Relaxed structures from a DFT study of interstitial H near the interface of amorphous HfO2 on amorphous Al2O3

They can include metastable forms and reference structures, such as a clean host or a free molecule. Learned potentials proposed many of the starting structures, and made any amorphous part.

A periodic cell (Al52HHf40O158, charge +1), relaxed in r2SCAN:
251
Lattice="11 0 0 0 11 0 0 0 23.3476" pbc="T T T"
Al 3.3 7.15 0.025
O 0.746 4.503 0.145
Hf 0.045 6.541 0.241
Hf 1.185 9.485 0.33
Hf 4.686 2.278 0.433
O 2.414 0.154 0.534
O 9.664 3.073 0.511
O 3.749 5.441 0.533
O 7.102 7.245 0.629
Hf 8.163 1.833 0.81
Hf 4.505 9.981 0.976
O 10.041 8.214 1.144
Hf 8.059 8.93 1.083
O 1.729 7.593 1.183
O 4.411 7.816 1.333
O 8.58 10.969 1.471
O 7.478 4.965 1.592
O 0.971 1.922 1.666
Hf 5.364 5.803 1.831
O 6.305 9.808 1.796
O 5.061 3.737 1.946
O 4.412 1.121 2.001
O 10.188 5.633 2.019
Hf 0.054 3.75 2.131
O 0.872 9.848 2.346
O 7.067 1.758 2.633
Hf 2.327 0.696 2.731
O 3.432 9.914 2.674
O 1.653 4.395 2.995
Hf 2.892 7.979 3.08
Hf 10.662 8.305 3.13
O 8.437 9.018 3.163
Hf 8.436 5.258 3.339
O 3.912 6.268 3.325
Hf 7.36 10.87 3.358
O 9.53 3.464 3.524
O 6.587 6.444 3.489
Hf 5.272 2.605 3.649
O 1.173 7.148 3.716
O 3.451 1.806 4.101
O 9.427 6.959 4.175
O 7.061 3.952 4.337
O 1.229 0.821 4.414
O 8.94 0.517 4.479
Hf 2.59 5.115 4.541
O 4.491 4.218 4.569
Hf 7.468 7.925 4.726
O 6.325 9.716 4.707
Hf 8.372 2.475 5.019
O 3.212 8.433 4.996
O 10.775 9.117 4.978
O 6.428 1.533 5.151
Hf 10.742 0.074 5.463
O 1.859 3.487 5.508
Hf 5.756 5.525 5.555
O 7.783 6.011 5.682
O 5.741 7.529 5.857
Hf 2.589 1.59 6.033
Hf 4.639 9.256 6.015
O 4.136 0.217 6.072
O 10.275 2.037 6.145
O 10.12 5.103 6.111
O 1.426 6.05 6.055
Hf 10.601 7.178 6.069
O 8.544 8.616 6.221
O 3.886 5.602 6.667
O 4.263 2.751 6.822
O 1.393 10.994 6.809
O 8.152 3.174 6.87
Hf 0.69 4.141 6.999
Hf 5.611 1.232 7.18
O 0.956 8.189 7.332
O 6.34 4.984 7.448
Hf 8.449 5.114 7.434
O 9.884 10.618 7.413
O 7.693 0.833 7.527
Hf 7.905 9.838 7.586
Hf 2.604 6.941 7.692
O 5.866 10.111 7.669
O 1.612 2.422 7.8
O 9.61 6.943 7.828
O 3.725 8.68 7.861
Hf 9.419 1.774 8.037
Hf 4.689 4.146 8.265
O 10.116 3.79 8.378
O 1.503 5.341 8.431
Hf 0.646 9.927 8.35
O 3.901 0.827 8.675
O 5.899 2.543 8.806
O 4.112 5.926 9.278
O 10.997 0.828 9.353
O 8.378 9.228 9.371
Hf 4.297 9.966 9.425
O 8.413 5.473 9.499
Hf 2.177 1.662 9.604
O 3.245 3.493 9.614
O 2.121 10.358 9.717
Hf 9.423 7.343 9.846
O 8.854 2.203 9.947
O 10.998 8.662 9.913
O 2.256 7.304 9.952
O 5.785 8.482 10.02
Hf 2.26 5.199 10.297
O 5.88 0.012 10.391
Hf 9.675 4.062 10.372
O 0.859 3.742 10.518
Hf 5.457 2.025 10.73
Hf 4.507 7.178 10.851
O 5.419 4.014 10.992
O 10.499 6.004 10.991
Hf 7.232 9.637 11.06
O 3.637 1.461 11.221
O 3.628 8.993 11.234
Hf 10.186 0.858 11.268
Hf 1.51 8.897 11.356
O 8.389 7.877 11.504
O 1.234 1.437 11.61
O 8.277 0.254 11.758
O 8.073 4.279 11.914
O 10.134 2.765 12.041
H 7.919 3.326 12.026
O 3.224 5.96 12.013
O 6.123 6.552 12.052
O 10.965 10.116 12.084
Al 0.862 3.17 12.217
Al 6.332 4.819 12.158
O 6.479 2.041 12.597
Al 2.714 1.195 12.728
Al 10.744 6.235 12.738
O 1.091 7.438 12.811
Al 7.481 7.359 12.974
O 6.834 9.116 13.001
O 0.67 4.766 13.079
O 2.106 10.444 13.214
Al 8.102 1.27 13.312
O 2.232 2.897 13.357
O 9.036 6.191 13.473
O 4.233 0.64 13.628
Al 2.727 6.607 13.623
O 9.828 0.761 13.651
O 6.588 4.595 13.901
Al 0.32 10.669 13.857
O 3.526 8.191 13.99
Al 5.613 1.568 14.116
Al 8.357 4.56 14.12
O 8.613 2.811 14.235
Al 3.566 10.016 14.255
O 6.993 0.487 14.518
O 4.376 5.859 14.471
Al 1.514 4.086 14.669
O 6.768 7.301 14.74
Al 6.806 9.726 14.669
O 0.847 1.2 14.888
Al 10.207 2.118 14.901
Al 4.884 7.531 15.015
O 1.942 5.835 15.069
Al 5.355 4.601 15.162
O 10.79 9.639 15.195
O 10.799 3.827 15.321
O 5.159 9.486 15.292
O 5.217 2.789 15.37
O 8.195 9.198 15.633
O 8.407 5.196 15.84
O 3.06 10.81 15.77
Al 8.172 7.35 15.938
Al 2.178 1.341 16.036
O 2.383 3.197 15.985
O 9.951 7.085 16.178
O 9.611 1.222 16.303
Al 9.309 10.421 16.361
Al 10.236 5.189 16.451
Al 0.045 8.456 16.486
O 4.287 7.329 16.677
Al 2.274 6.26 16.808
O 5.836 4.887 16.892
Al 4.324 10.304 17.003
O 1.611 7.924 17.139
Al 5.497 2.381 17.152
O 5.306 0.709 17.348
O 7.236 2.848 17.36
Al 7.615 4.656 17.364
O 0.715 5.514 17.353
O 7.33 7.169 17.505
Al 8.502 1.656 17.574
O 10.342 9.692 17.624
O 8.012 10.976 17.623
O 2.484 1.545 17.741
Al 2.531 3.382 17.78
Al 5.579 7.616 17.827
O 9.58 4.382 17.949
O 3.18 5.168 17.896
O 5.503 9.332 18.026
O 2.942 10.068 18.197
O 4.402 3.156 18.407
Al 4.886 4.97 18.466
Al 2.102 8.654 18.682
Al 6.843 10.263 18.694
O 1.158 3.536 18.941
Al 0.156 5.041 19.032
O 9.127 2.057 19.142
O 7.608 5.128 19.092
Al 2.676 0.504 19.248
O 5.299 6.574 19.186
Al 10.681 10.372 19.234
Al 7.992 6.982 19.288
O 0.844 0.632 19.542
O 9.713 6.894 19.509
O 7.627 8.869 19.508
Al 8.817 3.844 19.603
O 0.67 8.987 19.675
O 3.052 7.917 19.939
O 1.109 6.256 19.962
O 6.694 0.436 20.096
Al 0.987 2.301 20.194
O 2.741 1.989 20.286
O 5.348 4.429 20.276
Al 3.968 3.205 20.396
O 9.441 10.778 20.393
Al 8.26 1.278 20.538
O 10.269 4.236 20.548
Al 10.996 7.558 20.459
O 3.77 10.643 20.537
Al 2.682 6.309 20.782
O 7.84 3.046 20.879
Al 5.712 6.09 20.994
O 7.252 6.986 21.013
O 2.974 4.53 21.122
Al 3.968 8.889 21.142
Al 7.236 8.727 21.218
Al 5.274 0.308 21.257
O 5.061 2.241 21.427
O 5.649 9.376 21.546
Al 6.379 3.489 21.653
O 4.312 6.965 21.722
O 0.468 2.408 21.905
Al 9.538 10.625 22.14
O 0.07 8.091 22.171
O 8.473 1.009 22.315
Al 10.37 3.866 22.348
O 6.378 5.098 22.425
O 1.931 6.345 22.431
O 8.384 9.305 22.438
O 9.436 5.538 22.722
O 3.104 8.96 22.782
Al 2.501 4.557 22.9
O 0.077 10.953 22.888
O 5.165 0.386 23.035
O 2.817 2.792 23.229
Al 1.338 1.542 23.273
O 6.618 2.72 23.306
Al 7.772 5.725 23.334

A periodic cell (Al52HHf40O158, charge -1), relaxed in r2SCAN:
251
Lattice="11 0 0 0 11 0 0 0 23.3476" pbc="T T T"
Al 3.326 7.165 0.006
O 0.775 4.518 0.15
Hf 0.064 6.554 0.254
Hf 1.201 9.497 0.334
O 2.428 0.163 0.537
Hf 4.709 2.302 0.453
O 9.689 3.078 0.502
O 3.775 5.451 0.509
O 7.157 7.262 0.616
Hf 8.178 1.853 0.809
Hf 4.518 9.998 0.971
O 1.774 7.603 1.135
O 10.073 8.235 1.147
Hf 8.078 8.954 1.082
O 4.439 7.832 1.312
O 8.623 10.998 1.469
O 7.486 4.947 1.562
O 1.003 1.938 1.678
O 6.335 9.851 1.748
Hf 5.348 5.819 1.86
O 4.407 1.149 2.011
O 5.064 3.761 1.967
O 10.18 5.628 2
Hf 0.076 3.764 2.158
O 0.9 9.838 2.348
O 7.042 1.767 2.586
O 3.455 9.934 2.668
Hf 2.354 0.724 2.767
O 1.639 4.411 3.05
Hf 2.861 7.997 3.049
Hf 10.633 8.354 3.161
O 8.434 9.036 3.158
Hf 8.423 5.248 3.304
O 3.876 6.277 3.292
Hf 7.38 10.906 3.365
O 9.543 3.466 3.527
O 6.615 6.449 3.452
O 1.135 7.17 3.634
Hf 5.284 2.634 3.68
O 3.458 1.864 4.123
O 9.379 6.948 4.179
O 7.094 3.965 4.345
O 1.252 0.849 4.441
O 8.963 0.567 4.477
O 4.502 4.239 4.62
Hf 2.586 5.177 4.616
O 6.271 9.709 4.588
Hf 7.409 7.922 4.717
O 3.099 8.477 4.953
O 10.737 9.167 4.978
O 6.456 1.528 5.119
Hf 8.374 2.509 5.071
Hf 10.757 0.116 5.496
O 1.895 3.523 5.572
Hf 5.666 5.535 5.718
O 7.686 6.076 5.818
O 5.679 7.563 5.777
Hf 4.591 9.284 5.918
O 4.153 0.256 5.99
O 1.242 6.07 6.006
Hf 2.642 1.639 6.119
O 9.992 5.085 6.146
Hf 10.415 7.178 6.098
O 10.273 2.1 6.196
O 8.518 8.63 6.206
O 3.747 5.906 6.433
O 1.401 0.021 6.835
O 8.07 3.175 6.927
O 4.348 2.78 7.021
Hf 0.599 4.117 6.999
Hf 5.627 1.171 7.222
O 0.822 8.221 7.294
O 9.882 10.631 7.405
O 7.713 0.81 7.474
Hf 8.373 5.111 7.524
O 5.879 10.004 7.465
O 6.218 4.984 7.582
Hf 2.453 6.997 7.589
Hf 7.896 9.826 7.629
O 1.587 2.424 7.831
O 3.671 8.687 7.786
O 9.514 6.943 7.88
Hf 9.387 1.807 8.097
O 1.563 5.284 8.337
O 10.048 3.82 8.429
Hf 0.602 9.945 8.365
O 3.829 0.7 8.528
Hf 4.914 3.935 8.763
O 6.016 2.285 8.935
O 10.973 0.822 9.363
O 4.205 5.826 9.437
O 8.381 9.272 9.419
Hf 4.29 9.857 9.361
Hf 2.262 1.597 9.556
O 8.337 5.486 9.569
O 3.152 3.46 9.723
O 2.111 10.32 9.727
O 2.157 7.288 9.808
O 6.076 10.919 9.804
Hf 9.356 7.381 9.901
O 10.962 8.696 9.925
O 8.842 2.21 10.001
O 5.783 8.438 10.049
Hf 2.215 5.256 10.247
Hf 9.578 4.094 10.539
O 0.738 3.925 10.578
O 5.654 3.799 10.828
Hf 5.799 1.619 10.913
Hf 4.615 7.076 10.937
O 10.443 6.112 11.055
Hf 7.133 9.687 11.131
O 3.853 1.302 11.159
O 3.618 8.9 11.18
Hf 10.199 0.863 11.284
Hf 1.519 8.878 11.312
O 1.363 1.513 11.51
O 8.301 7.911 11.511
O 8.234 0.363 11.754
O 3.16 5.994 12.007
O 6.167 6.367 12.049
H 5.877 10.935 12.04
O 10.207 2.691 12.113
O 8.277 4.414 12.099
Al 6.519 4.57 12.121
O 0.014 10.156 12.09
Al 0.901 3.219 12.196
Al 2.807 1.237 12.657
O 6.529 2.225 12.774
Al 10.736 6.295 12.791
O 1.104 7.479 12.84
Al 7.474 7.288 12.99
O 0.617 4.789 13.133
O 6.833 9.018 13.072
O 2.166 10.488 13.18
O 2.28 2.949 13.312
Al 8.141 1.373 13.354
O 9.064 6.353 13.598
Al 2.72 6.648 13.627
O 9.829 0.726 13.699
O 4.209 0.76 13.737
O 6.612 4.596 13.926
Al 0.369 10.686 13.858
Al 8.397 4.554 14.01
O 3.559 8.219 13.987
Al 5.65 1.601 14.2
O 8.684 2.825 14.334
Al 3.592 10.056 14.251
O 7.031 0.503 14.544
O 4.366 5.869 14.481
Al 1.542 4.106 14.661
Al 6.839 9.74 14.675
O 6.741 7.248 14.79
O 0.899 1.219 14.863
Al 10.261 2.119 14.923
Al 4.903 7.535 15.012
O 1.95 5.865 15.074
Al 5.391 4.634 15.162
O 10.851 9.645 15.202
O 5.183 9.523 15.305
O 5.247 2.821 15.441
O 10.876 3.806 15.38
O 8.233 9.18 15.621
O 8.46 5.198 15.825
O 3.06 10.784 15.789
Al 8.223 7.297 15.882
Al 2.236 1.355 16.005
O 2.443 3.212 15.963
O 10.002 7.083 16.21
O 9.696 1.214 16.34
Al 9.341 10.419 16.341
Al 10.279 5.188 16.445
Al 0.076 8.46 16.493
O 4.297 7.348 16.678
Al 2.313 6.278 16.806
O 5.873 4.924 16.902
Al 4.353 10.294 16.993
Al 5.536 2.383 17.186
O 1.64 7.934 17.151
Al 7.65 4.68 17.346
O 5.328 0.707 17.38
O 7.274 2.862 17.385
O 0.762 5.516 17.357
O 7.383 7.174 17.49
Al 8.55 1.667 17.566
O 10.361 9.694 17.627
O 8.03 10.995 17.597
O 2.517 1.559 17.722
Al 2.559 3.397 17.759
Al 5.629 7.613 17.795
O 3.217 5.178 17.895
O 9.63 4.396 17.961
O 5.533 9.326 18.016
O 2.975 10.076 18.203
O 4.431 3.167 18.417
Al 4.922 4.986 18.463
Al 2.129 8.668 18.685
Al 6.857 10.287 18.67
O 1.198 3.541 18.939
Al 0.193 5.042 19.023
O 9.166 2.065 19.141
O 7.647 5.145 19.084
Al 2.706 0.52 19.232
O 5.334 6.595 19.172
Al 10.706 10.384 19.228
Al 8.025 7.007 19.267
O 0.873 0.644 19.531
O 9.738 6.921 19.52
O 7.658 8.902 19.492
Al 8.849 3.858 19.594
O 0.699 9.003 19.682
O 3.078 7.928 19.938
O 1.135 6.267 19.953
O 6.719 0.451 20.086
Al 1.016 2.31 20.194
O 2.769 1.996 20.28
O 5.371 4.452 20.266
Al 3.995 3.217 20.378
O 9.473 10.797 20.394
Al 8.284 1.293 20.529
O 10.303 4.236 20.549
Al 0.026 7.569 20.463
O 3.801 10.659 20.527
Al 2.71 6.318 20.77
O 7.859 3.059 20.86
Al 5.749 6.112 20.976
O 7.279 7.017 20.991
O 2.998 4.537 21.109
Al 3.999 8.907 21.134
Al 7.267 8.756 21.2
Al 5.297 0.333 21.253
O 5.091 2.257 21.402
O 5.68 9.399 21.542
Al 6.402 3.505 21.639
O 4.344 6.979 21.71
O 0.504 2.418 21.908
Al 9.557 10.649 22.142
O 0.092 8.098 22.173
O 8.484 1.028 22.307
Al 10.401 3.879 22.355
O 6.422 5.118 22.392
O 1.956 6.351 22.411
O 8.409 9.326 22.431
O 9.463 5.548 22.713
O 3.13 8.979 22.764
Al 2.522 4.571 22.888
O 0.094 10.968 22.891
O 5.162 0.416 23.029
O 2.845 2.806 23.226
Al 1.366 1.555 23.287
O 6.63 2.74 23.291
Al 7.797 5.734 23.328

A periodic cell (Al52HHf40O158, charge +1), relaxed in r2SCAN:
251
Lattice="11 0 0 0 11 0 0 0 23.3476" pbc="T T T"
Al 3.317 7.172 0.011
O 0.765 4.523 0.141
Hf 0.063 6.563 0.226
Hf 1.206 9.507 0.342
Hf 4.71 2.301 0.427
O 2.432 0.174 0.541
O 9.681 3.09 0.504
O 3.765 5.467 0.529
O 7.133 7.273 0.615
Hf 8.186 1.845 0.797
Hf 4.534 9.999 0.969
O 10.085 8.247 1.149
Hf 8.093 8.95 1.09
O 1.76 7.609 1.16
O 4.435 7.841 1.319
O 8.61 10.985 1.473
O 7.492 4.992 1.577
O 0.994 1.942 1.671
Hf 5.372 5.831 1.831
O 6.332 9.83 1.805
O 5.083 3.77 1.935
O 4.428 1.167 2.006
O 10.207 5.667 2.017
Hf 0.085 3.777 2.133
O 0.923 9.836 2.368
O 7.088 1.779 2.617
Hf 2.356 0.728 2.747
O 3.475 9.952 2.667
O 1.666 4.406 3.021
Hf 2.919 8.014 3.054
Hf 10.7 8.286 3.147
O 8.46 9.027 3.171
Hf 8.446 5.271 3.313
O 3.938 6.303 3.325
Hf 7.394 10.9 3.357
O 9.555 3.493 3.526
O 6.618 6.475 3.494
Hf 5.283 2.647 3.639
O 1.228 7.135 3.686
O 3.467 1.851 4.118
O 9.439 6.957 4.202
O 7.088 3.982 4.329
O 1.249 0.865 4.427
O 8.974 0.561 4.478
O 4.494 4.245 4.574
Hf 2.578 5.198 4.572
Hf 7.478 7.941 4.733
O 6.396 9.762 4.756
Hf 8.392 2.514 5.024
O 3.205 8.504 4.965
O 10.793 9.137 4.973
O 6.45 1.567 5.123
Hf 10.765 0.097 5.461
O 1.878 3.551 5.556
Hf 5.708 5.569 5.579
O 7.749 6.047 5.756
O 5.754 7.588 5.846
O 4.152 0.254 6.036
Hf 4.63 9.284 6.009
Hf 2.617 1.657 6.067
O 1.316 6.086 6.052
Hf 10.483 7.197 6.131
O 10.284 2.092 6.175
O 10.04 5.115 6.158
O 8.605 8.573 6.256
O 3.813 5.827 6.487
O 1.418 0.04 6.817
O 4.305 2.799 6.903
O 8.105 3.188 6.89
Hf 0.636 4.167 7.012
Hf 5.641 1.234 7.117
O 0.869 8.211 7.359
O 9.905 10.631 7.401
O 7.731 0.83 7.455
O 6.264 5.024 7.48
Hf 8.372 5.11 7.477
Hf 2.561 6.969 7.641
Hf 7.918 9.848 7.569
O 5.871 10.136 7.673
O 1.583 2.466 7.831
O 3.679 8.727 7.831
O 9.532 6.874 7.943
Hf 9.415 1.804 8.055
Hf 0.675 9.982 8.348
O 10.04 3.857 8.436
O 1.479 5.381 8.418
Hf 4.815 4.052 8.491
O 3.823 0.814 8.617
O 5.941 2.353 8.821
O 4.096 5.948 9.256
O 10.988 0.835 9.364
O 8.401 9.306 9.376
Hf 4.28 9.985 9.398
Hf 2.216 1.698 9.597
O 8.168 5.449 9.647
O 3.204 3.553 9.669
O 2.132 10.374 9.756
Hf 9.507 7.442 9.881
O 0.012 8.735 9.941
O 8.846 2.193 9.973
O 2.254 7.358 9.966
O 5.787 8.506 9.984
Hf 2.204 5.265 10.29
O 5.856 0.026 10.403
O 0.838 3.768 10.54
Hf 9.691 4.001 10.511
O 5.747 4.079 10.521
Hf 5.629 2 10.822
Hf 4.504 7.185 10.838
Al 7.015 5.144 11.011
O 10.532 6.043 10.959
Hf 7.215 9.643 11.051
O 3.756 1.58 11.229
O 3.667 9.017 11.243
Hf 10.189 0.822 11.288
Hf 1.56 8.936 11.383
O 8.405 7.907 11.487
O 1.308 1.435 11.578
O 8.22 0.314 11.763
O 6.237 6.503 11.848
O 8.278 4.425 11.996
O 3.243 5.965 11.996
O 10.202 2.697 12.072
O 10.97 10.118 12.109
Al 0.918 3.157 12.218
Al 2.773 1.206 12.698
O 6.424 2.162 12.722
Al 10.767 6.268 12.733
O 1.125 7.447 12.804
Al 7.477 7.329 12.944
O 6.809 9.089 12.975
O 0.665 4.767 13.062
O 2.124 10.441 13.189
Al 8.114 1.351 13.316
H 6.44 3.755 13.322
O 2.269 2.898 13.36
O 9.082 6.319 13.506
O 4.253 0.605 13.612
Al 2.757 6.597 13.618
O 9.822 0.748 13.656
O 6.594 4.528 13.916
Al 8.398 4.577 13.911
Al 0.332 10.678 13.871
O 3.545 8.188 13.975
Al 5.594 1.522 14.199
O 8.65 2.836 14.238
Al 3.574 10.002 14.245
O 7.015 0.482 14.497
O 4.376 5.867 14.47
Al 6.828 9.72 14.641
Al 1.532 4.082 14.67
O 6.757 7.252 14.689
O 0.863 1.2 14.879
Al 10.219 2.121 14.899
Al 4.901 7.533 15.008
O 1.95 5.832 15.057
Al 5.334 4.608 15.166
O 10.813 9.633 15.196
O 10.837 3.813 15.316
O 5.183 9.485 15.277
O 5.185 2.796 15.376
O 8.213 9.164 15.585
O 8.422 5.21 15.761
O 3.065 10.8 15.757
Al 8.203 7.285 15.868
Al 2.193 1.339 16.033
O 2.404 3.197 15.982
O 9.981 7.074 16.177
O 9.623 1.205 16.29
Al 9.313 10.4 16.335
Al 10.244 5.182 16.413
Al 0.057 8.448 16.488
O 4.318 7.348 16.671
Al 2.269 6.252 16.803
O 5.847 4.886 16.878
Al 4.34 10.299 16.991
O 1.627 7.92 17.134
Al 5.5 2.398 17.152
O 5.296 0.726 17.274
O 7.244 2.842 17.328
Al 7.646 4.651 17.304
O 0.721 5.5 17.339
Al 8.504 1.642 17.548
O 7.358 7.173 17.464
O 10.344 9.689 17.617
O 8.01 10.961 17.591
O 2.492 1.548 17.739
Al 2.539 3.388 17.777
Al 5.618 7.629 17.809
O 9.576 4.368 17.903
O 3.2 5.176 17.885
O 5.529 9.347 18.025
O 2.96 10.072 18.19
O 4.414 3.165 18.411
Al 4.912 4.984 18.458
Al 2.121 8.655 18.673
Al 6.886 10.24 18.699
O 1.167 3.546 18.939
Al 0.155 5.053 19.019
O 7.616 5.123 19.047
O 9.128 2.049 19.116
Al 2.692 0.508 19.245
O 5.332 6.591 19.173
Al 10.697 10.376 19.22
Al 8.015 6.965 19.257
O 0.86 0.634 19.544
O 9.741 6.861 19.481
O 7.664 8.851 19.505
Al 8.819 3.838 19.568
O 0.681 8.986 19.658
O 1.129 6.257 19.949
O 3.071 7.925 19.934
O 6.714 0.434 20.078
Al 1.004 2.308 20.191
O 2.757 1.997 20.281
O 5.364 4.445 20.267
Al 3.985 3.215 20.386
Al 0.009 7.555 20.44
O 9.457 10.781 20.381
Al 8.275 1.283 20.524
O 10.267 4.233 20.528
O 3.795 10.652 20.528
Al 2.699 6.318 20.77
O 7.848 3.049 20.855
Al 5.731 6.101 20.983
O 7.285 6.974 21.003
O 2.995 4.541 21.117
Al 3.992 8.898 21.133
Al 5.298 0.316 21.248
Al 7.265 8.716 21.218
O 5.082 2.251 21.414
O 5.679 9.382 21.534
Al 6.397 3.501 21.639
O 4.334 6.981 21.714
O 0.489 2.424 21.903
Al 9.56 10.632 22.128
O 0.07 8.092 22.151
O 8.493 1.017 22.302
Al 10.384 3.881 22.338
O 6.391 5.109 22.417
O 1.95 6.361 22.417
O 8.407 9.314 22.437
O 9.455 5.55 22.714
O 3.125 8.982 22.772
Al 2.519 4.577 22.894
O 0.094 10.963 22.887
O 5.187 0.404 23.03
O 2.839 2.812 23.227
Al 1.36 1.563 23.277
O 6.641 2.735 23.294
Al 7.786 5.748 23.313
